{"formula": "Ta3Nb4C2N5", "sg": "P3m1", "case": "Si_{C} defect (site 1 of 2), Si doping level: 16.7%", "xc": "r²SCAN", "density of states N(E) averaged over approximately E_F ± 0.4 eV [states/eV per atom]": 0.396}
{"formula": "TaW3S5Se3", "sg": "Pm", "xc": "rVV10", "density of states N(E) averaged over approximately E_F ± 0.4 eV [states/eV per atom]": 0.251}
{"formula": "L12 PtCu3", "case": "Na_{Pt} defect, Na doping level: 25%", "xc": "TM", "density of states N(E) averaged over approximately E_F ± 0.4 eV [states/eV per atom]": 0.351}
{"formula": "ordered NbAs0.25P0.75", "sg": "Cm", "case": "Si_{As} defect (site 2 of 2), 1 of 4 replaced", "xc": "PBEsol", "density of states N(E) averaged over approximately E_F ± 0.4 eV [states/eV per atom]": 0.371}
{"formula": "Ba3In5", "sg": "P63/mmc", "case": "neutral In vacancy (10-fold site), 32-atom cell", "xc": "PBEsol", "density of states N(E) averaged over approximately E_F ± 0.4 eV [states/eV per atom]": 0.599}
{"formula": "SbAs2Se6", "sg": "C2/c", "xc": "HSE06", "density of states N(E) averaged over approximately E_F ± 0.4 eV [states/eV per atom]": 0.258}
{"formula": "Ta4CrMn", "sg": "Amm2", "xc": "mBEEF", "density of states N(E) averaged over approximately E_F ± 0.4 eV [states/eV per atom]": 0.872}
{"formula": "Ti3B2", "sg": "P4/mbm", "case": "C_{i}× defect, cell size N_atoms = 30", "xc": "AM05", "density of states N(E) averaged over approximately E_F ± 0.4 eV [states/eV per atom]": 0.872}